r2SCAN run on Ti6CoS2 (P-62m), (10-10) face, 17.3 Å film finished: calculated band gap = 0.0 eV
PBEsol run on MoPd2 (R-3m), (0001) surface, 6.7 Å film finished: calculated band gap = 0.0 eV
HSE06 run on Rb2MnCu2Te4 (C2/m) finished: calculated band gap = 0.0 eV
vdW-DF3-opt2 run on Sc3RhAl3Si2 (P-62m), (10-10) face, 5.7 Å film finished: calculated band gap = 0.0 eV
optB88-vdW run on PtTeS4 (P-1) finished: calculated band gap = 0.0 eV
AM05 run on SrNiCu2 (R3m), (11-20) face, 10.3 Å film finished: calculated band gap = 0.0 eV
r2SCAN+SOC run on Bi2AsS (R-3m), (11-20) face, 8.0 Å film finished: calculated band gap = 0.0 eV
r2SCAN+D3(BJ) run on Ti6Sn2O (Fm-3m), (111) surface, 9.5 Å film finished: calculated band gap = 0.0 eV
HSE06 run on YCoGa (P-62m), (10-10) face, 17.9 Å film finished: calculated band gap = 0.0 eV
HSE06 run on CaTlSCl (R3m), 2D sheet, 2 layers finished: calculated band gap = 1.4 eV
PBEsol run on RuPt3, (110) surface slab, about 10 Å thick ({100} on the underlying cubic axes), with Ni for the outermost Pt finished: calculated band gap = 0.0 eV
LDA run on InGaPSb (P3m1), (11-20) face, 4.2 Å film finished: calculated band gap = 1.3 eV
HISS run on Y2Sc2AlN5 (C2/m), (110) surface, 12.1 Å film finished: calculated band gap = 1.7 eV
LDA run on cubic CaF2, (3 1 1) face, 8.2 Å film finished: calculated band gap = 5.5 eV [experiment: bulk CaF2 (Fm-3m): band gap 12.0 eV (approximate value)]
HSE06 run on Ag2SnS2Se (Cmc21), (1 0 0) face, 6.1 Å film finished: calculated band gap = 2.7 eV
HSE06 run on Au2Cu, (001) surface slab, about 11 Å thick, with Pd for the outermost Au finished: calculated band gap = 0.0 eV
HSE06 run on Cu4Al (P21/m), (100) surface, 8.4 Å film finished: calculated band gap = 0.0 eV
HISS run on CaSn2S5 (Pmmn), 2D sheet, 3 layers finished: calculated band gap = 2.8 eV
LDA run on LaPd4In2, (101) surface slab, about 9 Å thick (on the ordered crystal's own axes), with Sn for the outermost In finished: calculated band gap = 0.0 eV
HSE06 run on Co4Pt3Ni (Immm), (0 1 0) face, 7.5 Å film finished: calculated band gap = 0.0 eV
TM run on TaTi2Si3 (P2/m), (1 0 0) face, 5.6 Å film finished: calculated band gap = 0.0 eV
LDA run on LiO2 (Pbca), (1 0 0) face, 7.7 Å film finished: calculated band gap = 0.0 eV
HISS+SOC run on RbKBi2O4 (C2), (1 0 0) face, 9.8 Å film finished: calculated band gap = 3.5 eV
HSE06 run on Ba2H3I (P-3m1), (11-20) face, 11.1 Å film finished: calculated band gap = 3.3 eV
HSE12s run on At (Cmce) finished: calculated band gap = 1.3 eV
HSE06 run on CsCuTiSe3 (P21/m) finished: calculated band gap = 0.8 eV
HSE03 run on TiV2C2 (R-3m), (11-20) surface, 7.3 Å film finished: calculated band gap = 0.0 eV
HSE06 run on ZrIr2 (I41/amd), (0 0 1) face, 12.3 Å film finished: calculated band gap = 0.0 eV [experiment: bulk ZrIr2 (Laves, Fd-3m): band gap 0 eV (a metal, no gap)]
r2SCAN run on In2Al2PAs3 (P3m1), (11-20) face, 10.3 Å film finished: calculated band gap = 1.6 eV
HSE06 run on Ti2Rh (I4/mmm), (0 0 1) face, 14.5 Å film finished: calculated band gap = 0.0 eV [experiment: bulk Ti2Rh (phase not stated): band gap 0 eV (a metal, no gap)]
r2SCAN run on Y2CN2O2 (P-3m1), (11-20) face, 9.2 Å film finished: calculated band gap = 3.5 eV
HSE03 run on Mg5In (Amm2), (1 0 0) face, 4.8 Å film finished: calculated band gap = 0.0 eV